Relaxed structures from a DFT study of these cases:
- an O vacancy with added 2 F near the interface of SiO2 on relaxed Si0.5Ge0.5(001)
- an O vacancy near the interface of SiO2 on relaxed Si0.5Ge0.5(001)

They can include metastable forms and reference structures, such as a clean host or a free molecule. Learned potentials proposed many of the starting structures, and made any amorphous part.

A periodic cell (F2Ge47H4O71Si89), relaxed in HSE06:
213
Lattice="11.1006 0 0 0 11.1006 0 0.0499 0.6202 30.3851" pbc="T T T"
O 10.435 5.549 0.156
O 10.95 0.362 0.35
O 5.374 9.185 0.417
Ge 6.645 1.16 0.531
Ge 1.686 7.318 0.501
O 3.541 10.958 0.465
Si 4.701 4.792 0.731
Si 0.96 1.471 0.809
Si 6.621 6.302 0.765
Si 9.93 10.271 0.822
Si 9.523 4.453 0.931
Si 5.852 8.308 1.719
Si 2.712 0.327 1.831
Ge 5.634 2.931 1.927
Si 2.854 5.744 1.899
Ge 0.111 8.567 1.941
Si 8.233 0.162 2.054
Ge 10.982 3.04 2.122
Si 8.197 5.652 2.346
Ge 4.234 7.193 3.238
Ge 4.125 1.598 3.299
Si 1.461 4.386 3.322
Si 6.98 9.744 3.305
Si 1.536 9.904 3.308
Ge 9.733 7.185 3.363
Ge 9.595 1.575 3.465
Si 6.936 4.167 3.561
Ge 5.532 11.185 4.644
Ge 0.038 0.13 4.698
Si 2.789 3 4.717
Ge 0.035 5.723 4.725
Ge 5.512 5.684 4.738
Si 2.86 8.542 4.704
Si 8.37 8.534 4.772
Si 8.327 2.923 4.934
Ge 1.432 1.57 6.095
Si 4.114 4.344 6.144
Ge 1.463 7.135 6.097
Ge 6.994 7.084 6.105
Si 4.161 9.89 6.12
Si 9.727 9.894 6.133
Ge 6.929 1.461 6.158
Si 9.735 4.355 6.159
Ge 0.042 2.978 7.515
Ge 5.545 2.959 7.505
Si 2.767 5.702 7.514
Si 8.347 5.696 7.516
Ge 0.038 8.533 7.511
Ge 5.584 8.529 7.487
Si 2.79 11.249 7.49
Si 8.348 11.214 7.527
Ge 4.13 1.556 8.905
Ge 9.709 1.554 8.886
Si 1.432 4.338 8.907
Si 6.985 4.324 8.884
Ge 4.151 7.117 8.872
Ge 9.701 7.113 8.898
Si 1.445 9.897 8.902
Si 6.985 9.872 8.899
Si 2.79 2.986 10.287
Si 8.359 2.975 10.257
Ge 5.555 5.692 10.259
Ge 11.107 5.678 10.281
Si 2.801 8.522 10.274
Si 8.32 8.52 10.274
Ge 5.579 11.249 10.28
Ge 0.033 11.256 10.296
Si 9.683 9.879 11.627
Ge 1.445 1.597 11.705
Ge 7.002 1.595 11.661
Si 4.145 4.345 11.663
Si 9.7 4.313 11.668
Ge 1.444 7.079 11.657
Ge 6.954 7.11 11.667
Si 4.163 9.883 11.652
Ge 5.597 3.045 13.043
Si 8.319 5.672 13.007
Ge 11.072 8.484 12.974
Si 2.844 11.263 13.032
Si 8.367 11.265 13.016
Ge 0.025 3.02 13.113
Si 2.774 5.65 13.083
Ge 5.52 8.51 13.075
Si 1.391 9.874 14.262
Ge 4.244 1.598 14.424
Ge 9.699 7.014 14.389
Si 7 9.899 14.357
Ge 9.687 1.585 14.454
Si 6.958 4.434 14.478
Ge 4.071 7.088 14.485
Si 1.437 4.346 14.572
Si 2.595 8.509 15.741
Si 8.376 8.538 15.672
Ge 0.077 11.233 15.732
Si 8.306 3.026 15.805
Ge 5.699 11.259 15.806
Si 2.81 2.888 15.892
Ge 5.555 5.805 15.93
Ge 11.112 5.755 15.975
Ge 3.727 10.257 16.845
Si 1.992 0.859 16.947
Si 10.169 9.437 16.9
Si 7.014 7.333 17.143
Si 0.767 7.777 17.095
Si 7.135 1.556 17.175
Si 4.283 4.227 17.222
Ge 9.876 4.07 17.302
H 10.947 2.964 17.46
F 7.985 6.285 17.877
O 8.368 0.924 18.079
O 6.442 8.297 18.335
H 3.933 9.86 18.301
Si 5.454 2.559 18.417
O 3.481 5.095 18.399
O 9.772 9.832 18.45
O 1.774 0.754 18.604
O 4.284 1.445 18.714
O 0.868 7.744 18.759
Si 8.898 10.971 19.183
O 1.058 5.275 19.356
Si 2.872 1.533 19.504
O 2.306 3.025 19.512
Si 2.483 4.595 19.573
Si 9.362 4.749 19.562
O 9.899 6.275 19.807
Si 0.372 6.653 19.842
Si 6.569 9.013 19.784
O 7.569 10.275 19.795
O 5.883 3.037 19.906
O 7.864 4.69 20.133
O 9.819 0.623 20.293
O 5.105 9.53 20.276
F 10.168 3.754 20.508
Si 6.537 4.157 20.849
O 7.089 7.946 20.891
O 3.128 1.054 21.008
O 5.514 5.39 20.981
O 2.967 4.958 21.06
O 3.827 7.406 21.122
O 0.77 7.072 21.346
Si 4.301 8.892 21.537
Si 4.134 5.901 21.614
Si 10.4 11.382 21.771
O 3.03 9.761 21.985
O 9.928 9.86 22.001
O 0.901 11.411 22.018
Si 2.5 11.28 22.202
O 6.818 3.461 22.268
Si 6.821 7.967 22.487
O 5.396 8.717 22.738
O 9.724 1.236 22.87
Si 0.528 6.851 22.925
O 6.826 6.47 23.066
O 4.126 5.805 23.222
O 11.028 5.402 23.296
O 7.963 8.743 23.275
Si 9.52 9.079 23.338
O 10.52 7.854 23.487
O 3.039 0.666 23.648
O 1.904 7.082 23.729
Si 6.5 3.043 23.791
O 5.112 2.244 23.916
Si 9.226 1.94 24.227
O 9.772 3.429 24.228
O 7.619 1.994 24.279
Si 3.164 6.346 24.406
Si 10.087 4.954 24.531
Si 7.133 5.904 24.551
O 9.649 9.952 24.649
Si 3.992 1.415 24.726
O 6.507 4.411 24.674
O 8.732 5.815 24.69
O 2.727 5.081 25.288
O 3.941 7.41 25.329
O 3.096 2.495 25.512
O 9.745 1.215 25.576
O 6.517 6.954 25.629
O 4.644 11.516 25.837
O 10.871 5.091 25.928
Si 10.147 10.79 25.887
O 0.652 10.644 26.039
Si 3.149 3.899 26.287
Si 5.187 7.573 26.346
O 5.259 9.134 26.777
O 4.586 4.177 26.964
Si 4.485 10.523 27.121
O 9.463 10.205 27.232
O 2.9 10.27 27.332
Si 1.432 10.895 27.436
O 2.137 3.846 27.515
Si 10.6 5.019 27.507
O 1.374 1.37 27.72
O 4.959 6.69 27.681
O 9.099 5.53 27.849
O 10.794 3.496 28.064
Si 5.146 5.142 28.128
O 0.562 6.021 28.217
Si 1.168 2.847 28.298
O 6.691 4.7 28.288
O 5.005 11.144 28.545
Si 10.148 9.677 28.595
O 0.608 10.146 28.608
O 10.2 8.083 28.762
Si 7.967 5.383 28.988
Si 0.158 7.03 29.418
O 4.4 4.984 29.554
H 7.416 2.296 29.678
O 7.44 6.78 29.663
O 9.325 10.31 29.825
O 1.565 2.836 29.854
O 8.577 4.433 30.167
Si 5.049 11.259 30.185
H 2.77 8.932 30.362
